DFT results

Within r²SCAN, Br at the Σ9 (114)[1-10] symmetric tilt grain boundary in bcc Mo (most stable site, one solute atom per 0.84 nm²) is found to have a closest Br-Mo separation at the solute atom of 2.58 Å, a Bader charge of solute Br of -0.60 e and a Br solute Voronoi volume of 19.8 Å³.